Computed values

DFT-PBEsol gives a (11-20)-oriented film of AlCu (about 8 Å thick ({110} on the underlying cubic axes), with Ag for the outermost Cu) a work function of 4.54 eV.

Measurements on Ti2O3 (R-3c) find a work function of 3.9 eV (single crystal, (10-12) face, UHV cleaved). DFT-PBE gives the Th2S3-type Ti2O3(001) surface (12.3 Å film) a work function of 3.45 eV.